Within DD-RSH-CAM, an interstitial Au atom (Au_i) in cubic Al8SbAs7 (F-43m) (an ordered alloy) is found to have a nearest-neighbour Au–Al distance, charge state +1 of 2.52 Å and a nearest-neighbour Au–Al distance, charge state -1 of 2.52 Å.